Rh(111)-supported Rh3Cu at a temperature of 170 °C
functional: RPBE harmonic vibrations
stretching frequency ν(C–O) for top-site CO: 2021 1/cm

Au3Pd overlayer on Re-covered Pt(111) held at 200 °C
functional: RPBE harmonic vibrations
stretching frequency ν(C–O) for top-site CO: 2061 1/cm